DFT results

Crystal	Functional	Result
TiO2(112) [I4_1/amd]/Si3Ge(110) [diamond structure (100)]	r2SCAN+rVV10	shortest interatomic distance across the interface 1.71 Å; interface dipole Δ 0.40 eV
Fm-3m PtIn2(111) on Fm-3m ScN(100)	r2SCAN+rVV10	shortest interatomic distance across the interface 2.37 Å; interface dipole Δ 0.90 eV
NbO(110)/InOF(101)	r2SCAN+rVV10	shortest interatomic distance across the interface 1.98 Å; interface dipole Δ -1.98 eV
TiSi2(010) [Cmcm]/InN(10-10)	r2SCAN+rVV10	shortest interatomic distance across the interface 1.92 Å; interface dipole Δ -0.77 eV
CoSi2(110)/GeSe(001)	r2SCAN+rVV10	shortest interatomic distance across the interface 2.25 Å; interface dipole Δ 0.70 eV
TiSi2(001) [Fddd]/HfS2(0001)	r2SCAN+rVV10	shortest interatomic distance across the interface 2.55 Å; interface dipole Δ -1.56 eV
CuAl(11-2)/InOF(101)	r2SCAN+rVV10	shortest interatomic distance across the interface 1.76 Å; interface dipole Δ -0.80 eV
Mg(10-10)/Sr2Si(100)	r2SCAN+rVV10	shortest interatomic distance across the interface 3.01 Å; interface dipole Δ 1.88 eV
Ni(111)/BeSe(111)A	r2SCAN+rVV10	shortest interatomic distance across the interface 2.22 Å; interface dipole Δ 1.21 eV
Pm-3m SrTl(100) on I-42m Cu2CdGeTe4(001)	r2SCAN+rVV10	shortest interatomic distance across the interface 3.23 Å; interface dipole Δ -1.48 eV
PtSn2(110)/ScPdSb(110)	r2SCAN+rVV10	shortest interatomic distance across the interface 2.75 Å; interface dipole Δ 0.53 eV
P-31c Ti3O(0001) on R-3m SnSb2Te4(0001)	r2SCAN+rVV10	shortest interatomic distance across the interface 2.67 Å; interface dipole Δ 0.54 eV
Fd-3m LuRh2(100) on Pbcm TlF(100)	r2SCAN+rVV10	shortest interatomic distance across the interface 2.10 Å; interface dipole Δ 0.59 eV
AlInP2(100) [zincblende (110)]/Sr2In2O5(100)	r2SCAN+rVV10	shortest interatomic distance across the interface 1.65 Å
Ir(111)/MgB7(011)	r2SCAN+rVV10	shortest interatomic distance across the interface 2.04 Å; interface dipole Δ 0.62 eV
Cu3Ge(001)/Cu2SiSe3(010)	r2SCAN+rVV10	shortest interatomic distance across the interface 2.34 Å; interface dipole Δ -0.15 eV
ThRh3(100)/SrO(100)	r2SCAN+rVV10	shortest interatomic distance across the interface 2.20 Å; interface dipole Δ 2.61 eV
PtSi(011)/CaMg2Sb2(10-11)	r2SCAN+rVV10	shortest interatomic distance across the interface 2.57 Å; interface dipole Δ 1.70 eV
SrGa4(112)/SiC(100) [F-43m]	r2SCAN+rVV10	shortest interatomic distance across the interface 1.96 Å; interface dipole Δ -2.34 eV
Hf(0001)/Sc2O2S(0001)	r2SCAN+rVV10	shortest interatomic distance across the interface 2.14 Å; interface dipole Δ 1.58 eV
LaMg(100)/tetragonal PbTiO3(100)	r2SCAN+rVV10	shortest interatomic distance across the interface 2.49 Å; interface dipole Δ -0.94 eV
P212121 ZnO2H2(101) on Ia-3 In2O3(100)	r2SCAN+rVV10	shortest interatomic distance across the interface 1.58 Å
YPt2(110)/YAlO3(001)	r2SCAN+rVV10	shortest interatomic distance across the interface 2.17 Å; interface dipole Δ 0.36 eV
Pd3Sn(110)/monoclinic Ga2O3(100)	r2SCAN+rVV10	shortest interatomic distance across the interface 2.26 Å; interface dipole Δ -0.13 eV